Computed values

formula, space group, case, functional, remark, result
orthorhombic CdSeO3, Pnma, -, r2SCAN+rVV10, -, net spin moment 0.00 μB per atom
tetragonal Zn5In2Te8, I-4m2, (100) face, r2SCAN+rVV10, -, ionisation energy 5.41 eV
hexagonal Tb(OH)3, -, (10-10) face, r²SCAN, -, surface energy σ 0.39 J/m2
Zn3In2Te6, C2, -, HSE06, -, calculated minimum direct band gap 1.78 eV; calculated band gap including spin-orbit coupling 1.50 eV
tetragonal Ho5Tl2Ga, I4/mcm, (100) face, r²SCAN, -, surface energy σ 1.25 J/m2
rhombohedral Mn3WO6, R-3, -, HSE06, -, net spin moment 0.00 μB per atom
ZrRu2, P63/mmc, (11-20) surface, r²SCAN, -, surface energy σ 2.44 J/m2
orthorhombic Ba3ZnAl4, Pmmn, -, r²SCAN, -, V/N 31.5 A^3/atom
tetragonal LiHg2AlSe4, I-4, -, r2SCAN+rVV10, -, density ρ 6.11 g/cm3; formation energy ΔEcp relative to the most competing phases 17 meV/atom; E_coh per atom 2.94 eV/atom
NiGe(BO3)2, R-3, -, r2SCAN+U+rVV10, -, V/N 8.5 A^3/atom
trigonal HfTa3C2, P-3m1, -, LDA, -, formation energy -0.64 eV/atom
tetragonal Ca3Ti2O7, I4/mmm, -, r²SCAN, no self-trapped carrier was found, electron self-trapping energy 0.00 eV
Ba2ZrSnO6, Fm-3m, -, HSE06, -, V/N 14.3 A^3/atom
rhombohedral La2CoGaO6, R-3, neutral missing O atom, r2SCAN+rVV10, -, vacancy-induced Δμ_tot 0.00 μB
Cu7FeV8O32, Cm, -, r2SCAN+U+rVV10, -, calculated energy gap 0.29 eV
Fe2P-type Pt2Ge, -, -, r2SCAN+rVV10, -, shear modulus 38 GPa; tensile modulus 108 GPa
triclinic Ag15AuSn8Te16Se8, P1, -, r2SCAN+rVV10, -, net spin moment 0.00 μB per atom
triclinic Y16VMo15O48, P-1, -, r2SCAN+U, -, density ρ 6.21 g/cm3; formation energy ΔEcp relative to the most competing phases 2 meV/atom
tetragonal YPd2Zn9, I41/amd, (110) face, the study of adsorption in HSE06 (starting from r2SCAN's structures), -, ΔE_ads(OH) at the HSE06 level -1.26 eV; adsorption energy E_ads of Cl at the HSE06 level -1.96 eV; HSE06 adsorption energy difference E_ads(Cl) − E_ads(OH) -0.699 eV
hexagonal NdZnIn, P63/mmc, -, r²SCAN, -, shear modulus 48 GPa; tensile modulus 115 GPa
monoclinic AsSe2, C2, -, "an optimally tuned hybrid (PBE-based, with a spin-orbit correction)", -, "offset of the lowest direct gap above the band gap, calculated with the optimally tuned hybrid 0.16 eV"
orthorhombic BaB4S7, Pmn21, -, HSE06, -, calculated minimum direct band gap 3.71 eV
cubic GeSi7, P-43m, -, "derived from HSE06, and from the study of doping limits (r2SCAN, against HSE06's band edges)", -, separation of the n-type and p-type Fermi-level pinning energies 3.78 eV
AgCuCdSnSe4, I-4, -, HSE06, -, formation energy -0.48 eV/atom